Compound; Space group; System; Method; Work function [eV]
Cu5 Pd2 Rh1; I4/mmm, tetragonal; (100) surface, t_film = 3.8 Å; hybrid DFT (HSE06); 4.66